| compound | theory | remark | result |
|---|---|---|---|
| cubic GaAs(111)B covered by rhombohedral NaHoS2(0001), lattice match 2 | r2SCAN+rVV10 with HSE06 band edges | 4f levels left out | band offset VBM(NaHoS2) − VBM(GaAs) -1.70 eV; band offset CBM(NaHoS2) − CBM(GaAs) 0.101 eV |
| Ru deposited on GaP(001) | r2SCAN meta-GGA | - | interface energy 1.17 J m⁻² |
| film of tetragonal CdZnTe2(100) [zincblende (110)] on hexagonal MoTe2(0001), lattice match 2 | r2SCAN+rVV10 | - | work of separation 0.228 J m⁻²; shortest distance across the interface 3.76 Å; interface dipole barrier 0.0743 eV |
| Pa-3 PdAs2(100) on Pca21 PtGeSe(100), fit 2 | r2SCAN+rVV10 with HSE06 band edges | this method failed a lab check: a barrier's change between two metals on one substrate | Schottky barrier to the conduction band 0.300 eV; Schottky barrier to the valence band 0.597 eV |